{"compound": "monoclinic Rh8RuOs", "space_group": "P2/m, no. 10", "system": "(100)-plane biaxial strain: -3%", "method": "GGA-PBEsol", "energy relative to the unstrained cell [meV/atom]": 56.75, "mean in-plane stress, positive in tension [GPa]": -23.99}
{"compound": "rhombohedral Y3La5Sb8", "space_group": "R-3m, no. 166", "system": "(0001)-plane biaxial strain: +2.25%", "method": "PET-OMAD-S (machine-learned potential)", "energy relative to the unstrained cell [meV/atom]": 3.032, "mean in-plane stress, positive in tension [GPa]": 0.587}
{"compound": "tetragonal AgCuB2Se4", "space_group": "I-4, no. 82", "system": "(001)-plane biaxial strain: +1.5%", "method": "BEEF-vdW", "energy relative to the unstrained cell [meV/atom]": 2.208, "mean in-plane stress, positive in tension [GPa]": 1.242}
{"compound": "layered hexagonal MoMgN2", "system": "(0001)-plane biaxial strain: +3%", "method": "GGA-PBEsol", "energy relative to the unstrained cell [meV/atom]": 34.90, "mean in-plane stress, positive in tension [GPa]": 18.66}
{"compound": "Cd6S2Se3Te", "space_group": "Pm", "system": "-0.8% uniaxial strain along [001]", "method": "Stillinger-Weber (force field)", "energy relative to the unstrained cell [meV/atom]": 0.468, "uniaxial stress, positive in tension [GPa]": -0.689}
{"compound": "monoclinic Sc5RbTe4Se4", "space_group": "Cm, no. 8", "system": "under biaxial strain of +3.6% in the (001) plane, other dimensions fixed", "method": "GGA-PBEsol", "energy relative to the unstrained cell [meV/atom]": 18.10, "mean in-plane stress, positive in tension [GPa]": 2.759}
{"compound": "monoclinic ZnCdMg2O4", "space_group": "Pm, no. 6", "system": "uniaxially strained by +0.8% along [100]", "method": "GGA-PBEsol", "energy relative to the unstrained cell [meV/atom]": 0.226, "uniaxial stress, positive in tension [GPa]": 0.812}
{"compound": "orthorhombic Ni4Pt4Mn3", "space_group": "Immm, no. 71", "system": "under biaxial strain of -2.25% in the (001) plane, other dimensions fixed", "method": "SevenNet-l3i5 (machine-learned potential)", "remark": "not the ground state; doubtful: it relaxed to a cell whose proportions differ from the given one's by over 8%", "energy relative to the unstrained cell [meV/atom]": 16.68, "mean in-plane stress, positive in tension [GPa]": -9.092}
{"compound": "trigonal Ga2Mg2S5", "space_group": "P-3m1, no. 164", "system": "under biaxial strain of +2% in the (0001) plane, other dimensions fixed", "method": "rev-vdW-DF2", "energy relative to the unstrained cell [meV/atom]": 6.777, "mean in-plane stress, positive in tension [GPa]": 2.722}
{"compound": "Ge2SeTe", "system": "2D sheet, uniaxial Δa/a0 = -1.5%, with a the shortest lattice vector", "method": "PET-MAD-S 1.6 (machine-learned potential)", "remark": "doubtful: it relaxed to a cell whose proportions differ from the given one's by over 8%", "energy relative to the unstrained cell [meV/atom]": 0.410, "uniaxial stress, positive in tension [N/m]": -0.270}
{"compound": "trigonal Mg5Hg3S7Se", "space_group": "P3m1, no. 156", "system": "under biaxial strain of +2% in the (0001) plane, other dimensions fixed", "method": "SevenNet-l3i5 (machine-learned potential)", "energy relative to the unstrained cell [meV/atom]": 7.150, "mean in-plane stress, positive in tension [GPa]": 2.198}
{"compound": "Al4N2AsSb", "space_group": "Pmm2", "system": "-2% biaxial strain in the (100) plane", "method": "r²SCAN", "remark": "doubtful: the k-mesh, or the interpolation on it, may be too coarse", "energy relative to the unstrained cell [meV/atom]": 6.998, "mean in-plane stress, positive in tension [GPa]": -2.168}
{"compound": "monoclinic SnGeSTe", "space_group": "Pm, no. 6", "system": "uniaxially strained by -3% along [010]", "method": "rev-vdW-DF2", "energy relative to the unstrained cell [meV/atom]": 3.889, "uniaxial stress, positive in tension [GPa]": -1.567}
{"compound": "trigonal Al4In2As3P3", "space_group": "P3m1, no. 156", "system": "(0001)-plane biaxial strain: -1.5%", "method": "PET-OMAD-S (machine-learned potential)", "energy relative to the unstrained cell [meV/atom]": 4.816, "mean in-plane stress, positive in tension [GPa]": -2.255}
{"compound": "monoclinic IrTiHf2O8", "space_group": "C2/m, no. 12", "system": "(001)-plane biaxial strain: -1.5%", "method": "MACE-MPA-0 (machine-learned potential)", "energy relative to the unstrained cell [meV/atom]": 4.128, "mean in-plane stress, positive in tension [GPa]": -3.645}
{"compound": "tetragonal AlCuCoRu", "space_group": "P4mm, no. 99", "system": "shear strain of +1.5% between the [001] and [110] directions", "method": "MACE-MPA-0 (machine-learned potential)", "energy relative to the unstrained cell [meV/atom]": 1.092, "shear stress [GPa]": 1.869}